orthorhombic GaBNAs in Pmm2
functional: r2SCAN
density: 5.177 g/cc
mean NN distance: 1.826 angstrom
a-axis lattice constant: 2.585 angstrom
length of lattice vector b: 3.478 angstrom
c: 6.047 angstrom
N-site bond length averaged over the 4 nearest neighbours: 1.807 angstrom

cubic CaCu in Pm-3m
functional: LDA
heat of formation: -0.02 eV/atom

LiNbO3-type TiMnO3, at p = 7.5 GPa
functional: r2SCAN
a-axis lattice constant: 5.124 angstrom
c: 13.56 angstrom
density: 4.874 g/cc
mean NN distance: 1.905 angstrom
shortest O–neighbor distance in the first coordination shell: 1.867 angstrom
maximum distance from O to its first-shell neighbors: 2.227 angstrom
experiment: TiMnO3 (LiNbO3 structure (TiMnO3 II), R3c) at ambient pressure: a = 5.205, c = 13.7 Å; TiMnO3 (LiNbO3 structure (TiMnO3-II), R3c) at ambient pressure: density = 4.68 g/cm³

SrTlO6I in P312
functional: LDA
remark: doubtful
hole eff. mass (directional harmonic avg.): 5.795 m0